Calculated properties

gaseous MoCl3(NEt2) (name: trichloro(diethylamido)molybdenum) was studied in ωB97M-V//ωB97X-D3(BJ) (remark: the singlet is spin-contaminated, so the true gap is probably about twice this), where its electronic energy of the singlet state with respect to the triplet state equals 0.29 eV.
Be/F co-substituted rutile TiO₂ (1 Ti-site Be and 2 O-site F per 8 f.u.) (lowest-energy config. found, stress = 0, SG Cm, ideal rutile axes, a ≤ b) was studied in PBEsol on r2SCAN+rVV10 geometries (remark: this method missed its lab check), where its ε∞,aa equals 6.02, its ε^∞_bb equals 5.93 and its ε^∞_cc equals 7.24.
Within DFT-r2SCAN, an O atom (bonded to 4 In; 3.90 Å from the defect) at an O vacancy holding two H (charge +2; as one H on metal and a hydroxyl; the missing O was bonded to 4 In; nearest metals In at 2.0 Å, In at 2.3 Å, In at 2.4 Å, In at 3.0 Å and In at 3.7 Å) in amorphous In₂O₃ (remark: not checked against measurements; a learned potential made the glass; without the cell's charged background, about 0.2 eV higher per unit of positive charge; with the core hole its sign may differ) is found to have an initial-state ΔBE(O 1s) vs. the O mean in the defect-free film of -0.02 eV and an initial-state O 1s core-level binding energy shift relative to the same atom in the defect-free structure of -0.04 eV.
Within r2SCAN with half a core hole, an O atom (neighbours Ga at 1.87 Å (which has 4 O), Zn at 1.90 Å (4 O), Zn at 1.91 Å (4 O)) in InGaZnO₄ (amorphous, low density, 5.24 g/cm³) (undefected host, quenched structure no. 4, broadening width 1 eV, energies corrected to reproduce the experimental peak in ZnO) (remark: such values missed their lab check; a learned potential made the glass) is found to have an O K-edge XANES onset energy at σ = 0.25 Mb of 532.24 eV, a center of gravity of the O K-edge absorption from 528 to 548 eV of 539.05 eV, a 1st peak energy in O K-XANES (of 4 peaks) of 536.7 eV, an O K-edge XAS peak position (peak 2 of 4) of 538.4 eV, an O K-edge XAS peak energy E_peak (3rd of 4) of 541.1 eV and an O K-edge XANES peak energy (peak 4 of 4) of 546.9 eV.